| Formula | Space group | System | Method | Remark | Orientationally averaged effective hole mass (harmonic average) [mₑ] |
|---|---|---|---|---|---|
| Ba₂SrHgO₄ | P2/m | - | r2SCAN | doubtful | 0.932 |
| CaInAlSe₄ | I-4 | +2% biaxial strain in the (100) plane | LDA | doubtful | 0.542 |